Mg2AgAl2 in C2/m | DFT-r2SCAN | electrons per atom (filled shells, Ag 4d) 9.8 | band centre from the Fermi level (filled shells, Ag 4d) -5.69 eV | electrons per atom (filled shells, Al 3p) 2.8 | band centre from the Fermi level (filled shells, Al 3p) -3.40 eV
Cr1 Mn1 Se4 V1 in No. 8 | DFT-r2SCAN | electrons per atom (filled shells, Se 4p) 4.7 | band centre from the Fermi level (filled shells, Se 4p) -3.51 eV
C<sub>16</sub>H<sub>22</sub>Cl<sub>6</sub>F<sub>2</sub>N<sub>2</sub>Sn in No. 2 | r²SCAN+rVV10 | electrons per atom (filled shells, F 2p) 5.3 | band centre from the valence band top (filled shells, F 2p) -5.29 eV
Al9 La11 Ni4 in No. 65 | DFT-r2SCAN | electrons per atom (filled shells, Al 3p) 2.0 | band centre from the Fermi level (filled shells, Al 3p) -1.66 eV
Lu1 Na5 O16 W4 in No. 88 | DFT-r2SCAN | electrons per atom (filled shells, Lu 5d) 1.1 | band centre from the valence band top (filled shells, Lu 5d) -2.98 eV | electrons per atom (filled shells, Lu 4f) 14 | band centre from the valence band top (filled shells, Lu 4f) -1.51 eV | electrons per atom (filled shells, W 5d) 3.2 | band centre from the valence band top (filled shells, W 5d) -3.56 eV
Ir2 Sr2 Zn1 in No. 71 | DFT-r2SCAN | electrons per atom (filled shells, Ir 5d) 8.5 | band centre from the Fermi level (filled shells, Ir 5d) -2.39 eV | electrons per atom (filled shells, Zn 3d) 10 | band centre from the Fermi level (filled shells, Zn 3d) -7.31 eV
Ce1 Cl8 Cu1 Rb2 in No. 2 | r²SCAN+U+rVV10 | electrons per atom (filled shells, Rb 4p) 6.0 | band centre from the valence band top (filled shells, Rb 4p) -8.50 eV | electrons per atom (filled shells, Ce 5d) 2.0 | electrons per atom (filled shells, Ce 4f) 1.0 | band centre from the valence band top (filled shells, Ce 4f) -1.16 eV | electrons per atom (filled shells, Cu 3d) 9.3
C<sub>12</sub>H<sub>18</sub>N<sub>4</sub>O<sub>2</sub> in No. 15 | r²SCAN+rVV10 | electrons per atom (filled shells, C 2p) 2.8 | band centre from the valence band top (filled shells, C 2p) -5.26 eV | electrons per atom (filled shells, H 1s) 0.7 | band centre from the valence band top (filled shells, H 1s) -5.68 eV | electrons per atom (filled shells, O 2p) 4.8 | band centre from the valence band top (filled shells, O 2p) -3.46 eV
Ba1 F4 Ge1 O1 in No. 57 | DFT-r2SCAN | electrons per atom (filled shells, Ba 5p) 5.9 | band centre from the valence band top (filled shells, Ba 5p) -9.94 eV | electrons per atom (filled shells, Ge 4s) 0.5 | band centre from the valence band top (filled shells, Ge 4s) -7.80 eV | electrons per atom (filled shells, Ge 4p) 0.8 | band centre from the valence band top (filled shells, Ge 4p) -4.96 eV
Ge4 Pb1 Se5 in No. 12 | DFT-r2SCAN | electrons per atom (filled shells, Pb 6s) 1.9 | band centre from the valence band top (filled shells, Pb 6s) -8.21 eV | electrons per atom (filled shells, Pb 6p) 1.7 | electrons per atom (filled shells, Ge 4s) 1.9 | band centre from the valence band top (filled shells, Ge 4s) -7.48 eV | electrons per atom (filled shells, Ge 4p) 1.9
HfFe6Ge6-type LuV<sub>6</sub>Sn<sub>6</sub> | DFT-r2SCAN | electrons per atom (filled shells, Lu 5d) 2.5 | band centre from the Fermi level (filled shells, Lu 5d) -2.49 eV | electrons per atom (filled shells, Lu 4f) 14 | band centre from the Fermi level (filled shells, Lu 4f) -4.88 eV | electrons per atom (filled shells, V 3d) 4.0 | band centre from the Fermi level (filled shells, V 3d) -1.45 eV
Fe2 Ir1 Ni6 in No. 12 | DFT-r2SCAN | electrons per atom (filled shells, Fe 3d) 6.6 | band centre from the Fermi level (filled shells, Fe 3d) -3.45 eV | electrons per atom (filled shells, Ni 3d) 8.8 | band centre from the Fermi level (filled shells, Ni 3d) -2.25 eV | electrons per atom (filled shells, Ir 5d) 8.2 | band centre from the Fermi level (filled shells, Ir 5d) -3.38 eV